First-principles data

cubic MnV4W in F-43m; MACE-MPA-0 (machine-learned potential); E_form 0.08 eV atom⁻¹
hexagonal TiGe in P63/mmc; AM05; E_form -0.45 eV atom⁻¹
rhombohedral ordered In0.4Ga0.6As0.8Sb0.2 in R3m, +2% (0001) biaxial strain; GGA-PBEsol; softest optical mode frequency at q = 0 (negative if unstable) 29.25 cm⁻¹
CaPtZn2 in P4/mmm; HSE06 (remark: without LO-TO splitting); highest optical phonon frequency at Γ 254 cm⁻¹